We ran r2SCAN+rVV10 on an As$_{2}$Te$_{3}$ (001)/SrNb$_{6}$O$_{16}$ (010) stack and found that its interfacial work of separation is 0.49 J m⁻², its shortest interfacial contact distance is 1.78 angstrom and its dipole potential step across the interface is -0.84 eV.

We ran r2SCAN+rVV10 on an As$_{2}$Te$_{3}$ (100)/ZnO (10$\bar{1}$0) stack and found that its interfacial work of separation is 0.37 J m⁻², its shortest interfacial contact distance is 2.74 angstrom and its dipole potential step across the interface is -0.65 eV.

We ran r2SCAN+rVV10 on a cubic LaAlO$_{3}$ (110)/δ-NbN (100) stack (remark: carriers leaked into the film; an idealized interface; this method failed its lab check) and found that its clamped-ion inverse interface capacitance is 0.1 m²/F and its ΔEOT (frozen ions) is 0.0 angstrom.

We ran DFT-r2SCAN on a film of Nb$_{3}$Ir on 6H-SiC (0001) and found that its specific interfacial energy is 1.67 J m⁻².